CH3CH(CH3)O* ⟶ CH3C(CH3)O* + H* at the Al-terminated (110) facet of γ-phase TiAl by harmonic transition-state theory on RPBE//rev-vdW-DF2 → log₁₀ of the forward rate constant kf (s⁻¹) at 200 °C -7.3, log₁₀ of the forward rate constant kf (s⁻¹) at 300 °C -3.9, log₁₀ of the forward rate constant kf (s⁻¹) at 400 °C -1.5, log10 of the reverse rate coefficient in s⁻¹ per surface site at 300 °C, for unit coverages of the reacting species 1.1
pristine Ru(0001), ordered monolayer of the phosphonic acid C11H25O3P (R-PO(OH)2 → RPO3H* + ½ H2, R = undecyl), areal density 4.54 nm⁻², 2-molecule supercell by rev-vdW-DF2 (remark: this kind of calculation missed its lab check; such tilts were far too large) → tail tilt ⟨θ⟩ from the surface normal 39.5 degrees
cubic AsB, substitutional Cr impurity at the B site (CrB), charge state +1, 2 unpaired electrons by r2SCAN + T-matrix (remark: not checked against measurements; leaves out scattering by the defect's spin or reorientation) → phonon-scattering resonance frequency f_res 3.0 THz
amorphous InGaZnO_x (In/Ga/Zn molar ratio 2/2/1), In atom (with a share of the trapped electrons; neighbours O at 2.15, 2.17, 2.19 and 2.30 Å; nearest metal In at 2.91 Å; 2.95 Å from the defect) at interstitial H (charge -1; as a hydroxyl; nearest metals Zn at 2.5 Å, Ga at 2.5 Å, In at 2.8 Å, Zn at 2.8 Å and In at 3.0 Å) by LAK on r2SCAN geometries (remark: such values missed their lab check, which had only other elements; a learned potential made the glass; metals trap two of the electrons, and in HSE06 such forms are almost never as stable as charge +1) → quadrupole coupling constant C_Q of ¹¹⁵In 126 MHz, quadrupole asymmetry parameter η 0.49
amorphous Al2O3 with 7.2 OH per nm², MoCl5 adsorbed on a full inhibitor layer of isopropanol (bound by iPrOH + OH* → C3H7O* + H2O; 3.6 per nm²), less one molecule per cell,, 1.11 nm² cell by HSE06-D3(BJ)//r2SCAN+rVV10 (remark: not checked against measurements; one patch of a glass that a learned potential made; the slab has a lower form) → molecular ΔE_ads (negative for binding) -1.01 eV
Al-terminated θ-CuAl2(110)/F/Al2-terminated θ-CuAl2(110) junction with 11.5 F atoms/nm², bottom-up layer sequence, 0° between close-packed rows by r²SCAN (remark: an idealized interface; a lower structure may exist) → shortest F–Al interatomic distance 1.78 Å, shortest F–Cu interatomic distance 3.07 Å
PbZrO3 in Pbam, Be on Pb's site, on the 4g site with 4 O neighbours at a mean 2.50 Å, in the growth that favours it most, with chemical potentials relative to the elements of -4.85 eV for Be and -1.39 eV for Pb by r2SCAN with HSE06 band edges (remark: a lower state may be missing; not checked against measurements) → E_f(q = 0, EF = E_VBM) 1.49 eV, E_f(q = -1, EF = E_VBM) 5.63 eV, E_f(q = -2, EF = E_VBM) 8.91 eV, defect formation energy with EF halfway between the VBM and CBM 1.49 eV
InGaZnO4 (amorphous, low density, 5.24 g/cm³), In atom (bonded to 6 O; 3.39 Å from the defect) at an O vacancy holding one H (charge -1; as H on metal; the missing O was bonded to 2 Ga and 1 Zn; nearest metals Ga at 1.4 Å, Ga at 1.4 Å, Zn at 1.9 Å, Ga at 3.8 Å and In at 3.8 Å) by LAK on r2SCAN geometries (remark: such values missed their lab check, which had only other elements; a learned potential made the glass; metals trap two of the electrons, and in HSE06 such forms are almost never as stable as charge +1) → quadrupole coupling constant C_Q of ¹¹⁵In -128 MHz
hexagonal Mg3Pd in No. 194, after r2SCAN structural relaxation by r2SCAN with spin–orbit coupling + Boltzmann transport with a constant mean free path (remark: not checked against measurements) → transverse orbital magnetoresistance Δρ/ρ at Bλ = 100 T nm (averaged over three axes) 3.3 %, transverse orbital magnetoresistance Δρ/ρ at Bλ = 1000 T nm (averaged over three axes) 64 %, orbital LMR at B × MFP = 100 T nm (mean of three axes) 1.3 %, orbital LMR at B × MFP = 1000 T nm (mean of three axes) 21 %
amorphous In2O3, O atom (bonded to 4 In; 3.32 Å from the defect) at an O vacancy holding one H (charge +1; as H on metal; the missing O was bonded to 4 In; nearest metals In at 2.0 Å, In at 2.1 Å, In at 2.4 Å, In at 2.4 Å and In at 3.7 Å) by r²SCAN (remark: not checked against measurements; a learned potential made the glass; without the cell's charged background, about 0.2 eV higher per unit of positive charge; with the core hole its sign may differ) → initial-state ΔBE(O 1s) vs. the O mean in the defect-free film 0.56 eV, initial-state contribution to the O 1s binding energy shift, referenced to the same atom with no defect present -0.01 eV
amorphous Ni55W45, non-spin-polarized by r²SCAN (remark: not checked against measurements; a learned potential made the glass) → density 14.75 g cm⁻³, density of states at the Fermi level 0.85 states/(eV atom)
an isolated pair of neutral Ni and Tl atoms, lowest electronic state found, relative to the separate atoms by scalar-relativistic MP2 (remark: not checked against measurements; lacks spin-orbit coupling, which matters here; less sure, as one determinant describes the pair poorly) → energy relative to the separated atoms at R = 1.5 Å 19.68 eV
cubic CdTe in No. 216, 1/6[11-2](111) slip, glide-set plane by HSE06 on r2SCAN geometries (remark: not checked against measurements) → unstable SFE with out-of-plane relaxation only 492 mJ/m², generalised stacking fault energy at complete slip, with relaxation restricted to the normal direction 10.9 mJ/m²
free-standing (100) slab of antipolar orthorhombic (Pbca) ZrO2 with 6 cation layers, indexing cell 10.1 Å × 5.3 Å × 5.1 Å, H2O uptake of 4 per 27 Å² per side by r2SCAN+rVV10 (remark: not checked against measurements) → total energy referenced to the bulk monoclinic (P21/c) crystal and isolated H2O molecules at T = 0 K -255.0 meV per cation, total energy of the corresponding bulk phase relative to the bulk m-phase (P21/c) 21.0 meV per cation
bare W(110) surface, one impact of a neutral 25 eV Ar atom, normally incident on a substrate at 0 K, aimed 0.1 Å off the outermost tungsten atom, along a line 0.10 Å from top-layer tungsten and 1.48 Å from tungsten 2.1 Å beneath the top by r2SCAN molecular dynamics (remark: one trajectory, not a mean) → Ar projectile depth at deepest penetration (from the topmost host atom, positive downward) -1.45 Å, projectile–W d_min over the whole run 1.51 Å, max. recoil energy (target W atoms) 11.20 eV
Al in Fm-3m, Mn on Al's site, 108-site supercell by r²SCAN → magnetic moment on the Mn atom 3.26 μ_B
3C-SiC (F-43m) containing 1.5×10²¹ cm⁻³ of substitutional Sb_Si (3.12% of the Si sublattice), neutral dopants arranged periodically, fixed undoped r2SCAN cell, without spin-orbit interaction by r²SCAN (remark: not checked against measurements) → rigid-band Fermi level above the CBM of the pristine host at the same electron density 0.643 eV, D(EF) for rigid bands of the pure host at matched electron density 4e+21 per eV per cm³
splitting of surface-bound MoBr into adsorbed molybdenum and bromine atoms on Si-terminated Mo5Si3(110) by harmonic transition-state theory on optB88-vdW//rev-vdW-DF2 (remark: the same calculation in rev-vdW-DF2 missed its lab check on barriers; the barrier may be too low, as DFT didn't follow the whole path) → log₁₀ of the forward rate constant kf (s⁻¹) at 200 °C -1.1, log₁₀ of the forward rate constant kf (s⁻¹) at 300 °C 1.3, log₁₀ of the forward rate constant kf (s⁻¹) at 400 °C 3.1, log10 of the reverse rate coefficient in s⁻¹ per surface site at 300 °C, for unit coverages of the reacting species 5.5
Ni(PF3)4 on the Al/Ni-terminated (110) surface of NiAl at an initial Al(CH3) coverage of 4.9 nm⁻², in-plane cell area 1.64 nm² by rev-vdW-DF2 → net atoms-in-molecules (AIM) charge of the adsorbate -0.12 e, ΔWF on adsorption 0.08 eV, ω_max of the adsorbate (harmonic) 896 cm-1
α-AlF3, Cr interstitial (Cr_i) by DD-RSH-CAM (remark: a lower state may be missing; a further charge may be stable; this method missed its lab check) → lowest stable charge state -3 e
monolayer H-MoTe2 on a polar monolayer of CuInP2S6, √3×√3 on 1×1 cells, rotated by 30°, the polar layer strained to fit, the polar layer's dipole away from H-MoTe2, which lies on its side without the Cu by optB86b-vdW (remark: not checked against measurements) → valence band offset (H-MoTe2's edge minus the polar layer's) 1.257 eV, valence band edge of H-MoTe2 relative to the vacuum below the polar layer -4.704 eV, conduction band offset (H-MoTe2's edge minus the polar layer's) 0.739 eV, conduction band edge of H-MoTe2 relative to the vacuum below the polar layer -3.539 eV
the aqueous equilibrium [SiO(OH)3]⁻ + C2H5NO2 ⇌ [Si(C2H3NO2)(OH)3]⁻ + H2O, ligand, in any protonation state: acetohydroxamate by r2SCAN-D4/SMD//B3LYP-D4 with no outer waters (remark: not checked against measurements, and ωB97M-V/SMD's mean absolute error on binding constants is 8.1 log units) → log K value for the reaction at 25 °C 3.8
gas-phase abstraction Ru(PhEt)(chd) + CH3 → Ru(cyclo[CH2CHCHCHCHCH])(PhEt) + CH4, PhEt: ethylbenzene, chd: 1,3-cyclohexadiene by transition-state theory with Eckart tunneling on PBE0-D3(BJ)//ωB97X-D3(BJ) (remark: not checked against measurements) → log10 of the high-pressure-limit rate constant (cm³ molecule⁻¹ s⁻¹) at 100 °C -16.2, log10 of the high-pressure-limit rate constant (cm³ molecule⁻¹ s⁻¹) at 200 °C -15.7, log10 of the high-pressure-limit rate constant (cm³ molecule⁻¹ s⁻¹) at 300 °C -15.3, log10 of the high-pressure-limit rate constant (cm³ molecule⁻¹ s⁻¹) at 400 °C -15.0
Si(100)-(2×1), with one OH and one H on each dimer, and every OH on the same side of the row, reaction O-[C3H9Si]* + MoO2Cl2 → O-MoOCl2(O[C3H9Si])* at a full inhibitor layer of (dimethylamino)trimethylsilane (bound by SiMe3(NMe2) + H* → SiC3H9* + C2H7N; 3.4 per nm²), 1.18 nm² cell, gas at 10 Pa by transition-state theory on HSE06-D3(BJ)//r2SCAN+rVV10 (remark: not checked against measurements; with estimated vibrations) → activation energy of the reaction from the adsorbed state, from the local Arrhenius slope at 400 °C 2.57 eV, log10[k(400 °C)/s⁻¹] for the adsorbed precursor state reacting -7.4, log10 of the rate constant of the reverse reaction in s⁻¹ at 400 °C 0.0, log10 of the site-normalised forward rate (s⁻¹) at 400 °C, reverse step neglected -17.7
gas-phase dissociation GeMe3(OAc) → GeMe2(OAc) + CH3 by r2SCAN-D4//ωB97X-D3(BJ) (remark: not checked against measurements) → dissociation energy at 0 K 3.20 eV
[Mn(NH3)(H2O)5]3+ (solvent: water), octahedral coordination, spin multiplicity 5 by B3LYP-D4/C-PCM with no outer waters → Mn–N(ammine) bond distance 1.978 Å, d_min(Mn–OH2) 1.962 Å, longest Mn–OH2 bond length 2.107 Å
one Pt atom on free-standing monolayer InSe with one Se vacancy in the upper face, where it lands from above by r2SCAN+rVV10 (remark: this method missed its lab check) → out-of-plane position relative to the sheet center plane 2.75 Å
non-crystalline SiO2 with 1 mol of OH per 6 mol of Si (simulation cell Si36O75H6), one H2 molecule, at the bottleneck of one simulation cell, in a ring of 9 Si and 9 O, centered 1.98 Å from the nearest atom of the unperturbed glass, shortest contact H–H 2.04 Å by rev-vdW-DF2 on r2SCAN+rVV10 geometries (remark: not checked against measurements; the glass is a bond-switching model) → ETS − E_gas for permeation (TS: highest point of the easiest path through the glass, gas: free-gas reference state) 0.49 eV, diffusion barrier (highest point on the lowest-barrier path through the glass, relative to the lowest-energy site) 0.61 eV
β-phase Si3N4 (0001) surface functionalized with NH2 at 6.0 groups/nm² and NH at 6.0 groups/nm², etch step (*N)2(*NH)SiH + HF(g) → (*N)2(*NH)SiF + H2(g) (HF replacing H), simulation cell of 1.50 nm² by HSE06-D3(BJ)//r2SCAN+rVV10 → calculated E_gap (thin slab, incl. surface states, before reaction) 4.24 eV, position of the slab's highest filled level prior to reaction, with the vacuum level set to zero -4.95 eV, position of the slab's lowest empty level prior to reaction, with the vacuum level set to zero -0.71 eV, calculated Eg of the thin slab at the TS, surface states included 4.39 eV, calculated electronic band gap of the thin slab model at the end of the step, including surface states, with any evolved gas removed 4.31 eV, E_HOMO − E_vac of the slab (after the step, any gaseous product desorbed) -5.04 eV
SiO2(101) (α-cristobalite, 4.9 F/nm²), etch step (*O)3SiF + FNO(g) → (*O)2SiF2 + *ONO (FNO breaking the Si-O back bond), simulation cell of 1.63 nm² by transition-state theory on rev-vdW-DF2//r2SCAN+rVV10 (remark: r2SCAN+rVV10 missed its lab check on barriers; a lower path may exist) → base-10 logarithm of the reaction rate in s⁻¹ per unoccupied site, starting from the gaseous reactant at 1 Torr and 25 °C -7.3, base-10 logarithm of the reaction rate in s⁻¹ per unoccupied site, starting from the gaseous reactant at 1 Torr and 250 °C -3.6, base-10 logarithm of the reaction rate in s⁻¹ per unoccupied site, starting from the gaseous reactant at 1 Torr and 600 °C -1.5, log₁₀ of the surface reaction rate constant k (s⁻¹) from the adsorbed state at 25 °C -0.4, log₁₀ of the surface reaction rate constant k (s⁻¹) from the adsorbed state at 250 °C 4.5
CH2CO(ads) → CHCO(ads) + H(ads) on the Ir(111) surface by RPBE//rev-vdW-DF2 → energy barrier for the surface reaction from the adsorbed initial state 0.26 eV, transition-state energy referenced to the vapour-phase reactant -0.60 eV
second transition state in the aqueous cleavage of the In-N bond of [In(OH)3-NH2]⁻ (a cluster model of InN in an alkali) by HF with H3O⁺, 3 further explicit waters, etchant at 1 mol/L, its parts already together, a path on which the metal first binds the new group; at this point: In-N breaks by B3LYP-D4/C-PCM → In(central)–N(leaving) bond length 3.118 Å, imag. freq. (abs. value) 123 cm-1